First-principles data

Within r²SCAN, Zr<sub>2</sub>Ge (zirconium germanide) (space group P4/nmm) is found to have a density of states within about 0.2 eV of the Fermi level of 0.633 states/eV per atom.

Within GGA-PBEsol, Mg<sub>2</sub>Zn<sub>2</sub>S<sub>3</sub>Te (space group P3m1) is found to have a shear modulus (Hill average) of 19.92 GPa, a Young's modulus (Hill average) of 53.53 GPa, an elastic constant C11 of 83.96 GPa, an elastic constant C12 of 44.14 GPa, an elastic constant C13 of 38.24 GPa and an elastic constant C33 of 106.1 GPa.